Crystal  Symmetry  Functional  Result
LiMoO2  #12  r2SCAN+U  elastic stiffness C44 44.2 GPa; elastic stiffness C55 41.9 GPa; elastic stiffness C66 45.8 GPa; elastic stiffness C15 30.9 GPa; elastic stiffness C25 -10.5 GPa; elastic stiffness C35 8.9 GPa
K2Ni(NO3)4  #9  r2SCAN+U  elastic stiffness C46 0.1 GPa
Ba4Sr2Ca3  #12  DFT-r2SCAN  elastic stiffness C46 0.4 GPa
Ru5InSi4  P4/mmm  DFT-r2SCAN  elastic stiffness C11 480 GPa; elastic stiffness C12 125 GPa; elastic stiffness C13 139 GPa; elastic stiffness C33 381 GPa; elastic stiffness C44 53.2 GPa; elastic stiffness C66 81.3 GPa